{"formula": "Si", "case": "(Sn_Si–N_i) defect complex, charge +1, Cs symmetry, local vibrational mode: the highest of 3", "xc": "r2SCAN meta-GGA", "remark": "the structure may be metastable in r2SCAN", "KE(defect N)/KE(mode)": 0.79, "squared amplitude of the normalized mass-weighted eigenvector on a Si atom 1.71 Å from the defect N": 0.12, "squared amplitude of the normalized mass-weighted eigenvector on a Si atom 1.76 Å from the defect N": 0.05, "squared amplitude of the normalized mass-weighted eigenvector on a Si atom 1.75 Å from the defect N": 0.04, "angle between ⟨111⟩ and the displacement of the defect N atom [degrees]": 2}
{"formula": "4H-SiC", "sg": "P6_3mc", "case": "(B_Si–F_i) defect complex, 4H polytype, charge 0, Cs symmetry, local vibrational mode: the 4th highest of 4, in a phonon gap", "xc": "r2SCAN meta-GGA", "remark": "the structure may be metastable in r2SCAN", "KE(defect B)/KE(mode)": 0.36, "greater of the fractional contributions to the mode kinetic energy from the 2 C neighbours 1.71 Å away from the B of the defect": 0.15, "kinetic energy fraction of the mode localized on the smaller contributor of the 2 C neighbors at 1.71 Å from the defect B": 0.11, "KE(defect F)/KE(mode)": 0.08, "squared amplitude of the normalized mass-weighted eigenvector on a C atom 1.66 Å from the defect B": 0.07, "angle between the c axis and the displacement of the defect B atom [degrees]": 13}